Calculated properties

Within RPBE, Ru(10-10) with adsorbed HBr and no other surface species or termination layer (non-dissociative adsorption, θ = 1.09 nm⁻²) (remark: at best metastable, as a reacted form is lower in r2SCAN+rVV10) is found to have a length of the shortest adsorbate-to-surface Br-Ru bond of 2.80 Å.